First-principles data

Task: estimate the CAM-B3LYP result for rhombohedral SnPb3SSe3 (space group R3m, rhombohedral).
Answer: computed smallest direct gap 2.452 eV

Q: What does HSE give for monoclinic InB3P2As2 (space group Cm, monoclinic) (remark: doubtful)?
A: The computed smallest direct gap is 1.115 eV.